First-principles data

Crystal, Space group, Method, Density [g/cm3], Cohesive energy Ec [eV per atom]
Eu3SiO5, I4/mcm, r²SCAN, 7.52, 5.98